First-principles data

Calculations on the band of the O-H stretch of OH bonded to Si (one mode per cell) at the reacting site after the step O-H* + O-Hf(NEtMe)3* → (O)2Hf(NEtMe)2* + HNEtMe (earlier: Hf(NEtMe)4 binds at O-H and loses NEtMe as HNEtMe) on amorphous SiO$_{2}$ surface carrying 4.1 × 10¹⁴ OH/cm² (1.5 nm² surface cell) with PBEsol (remark: not checked against measurements; one small patch, and a learned potential made the glass; the product may have lower forms) yield an infrared intensity per cell for polarization perpendicular to the surface of 0.0 km/mol.

With PBEsol, we obtain for the band of the symmetric C-H stretch of CH3 bonded to Si (2 modes per cell) at the reacting site after the step N-H* + SiMe3Cl → N-SiMe2Cl* + CH4 on β-phase Si$_{3}$N$_{4}$ (0001) surface with areal densities of 6.0 NH$_{2}$/nm² and 6.0 NH/nm² (1.5 nm² surface cell) (remark: not checked against measurements; the product may have lower forms; rough, from few k-points) a per-cell infrared absorption intensity summed over x and y in the surface plane of 28 km/mol.

Calculations on the band of the scissor of SiH2 bonded to Cl and Sn (one mode per cell) at the reacting site after the step SiH2Cl2(g) → SiH2Cl* + Cl* (at the two atoms of one dimer (bare Si and bare Sn)) on otherwise H-terminated Si(001)-2×1 (2.4 nm² surface cell) with PBEsol (remark: not checked against measurements; the product may have lower forms) yield an infrared intensity per cell for polarization perpendicular to the surface of 13 km/mol.

Calculations on the band of the rock of CH3 bonded to N (the 3rd highest in wavenumber of 3 such; 2 modes per cell) at the reacting site after the step O-H* + SiMe2(NMe2)2 → O-SiMe2(NMe2)* + HNMe2 on hydroxylated (0001) surface of α-Al$_{2}$O$_{3}$ at a bridging OH coverage of 15.3 nm⁻² (1.4 nm² surface cell) with PBEsol (remark: not checked against measurements; the product may have lower forms; rough, from few k-points) yield a per-cell infrared absorption intensity summed over x and y in the surface plane of 17 km/mol.